Simulation summary

amorphous InGaZnO4 (a-InGaZnO4), Ga atom (neighbours O at 1.89, 1.89, 1.92 and 2.01 Å; H at 1.75 Å; nearest metal Ga at 2.95 Å; 1.75 Å from the defect) at interstitial H (charge -1; as H on metal; nearest metals Ga at 1.8 Å, In at 2.0 Å, Zn at 2.3 Å, Ga at 2.9 Å and In at 3.2 Å) by LAK on r²SCAN geometries (remark: such values missed their lab check; a learned potential made the glass; usually not the lowest form at this charge; includes a lasting rearrangement of the glass) → ⁷¹Ga C_Q 16.1 MHz, asymmetry parameter η of the electric field gradient tensor 0.21